Formula & Space group & Method & Remark & ω$_{max}$(Γ) [1/cm] \\
\hline
TlHBr$_{2}$ & I4/mcm & PBEsol & without LO-TO splitting & 940 \\
TiWCa$_{2}$O$_{6}$ & C2/m & PET-OMat-S (machine-learned potential) & without LO-TO splitting & 774 \\
Ba2PtIrSb2 & P-6m2 & PBEsol & without LO-TO splitting & 196 \\
AlRu$_{5}$Nb$_{4}$ & P4/mmm & PET-OMat-S (machine-learned potential) & without LO-TO splitting & 347 \\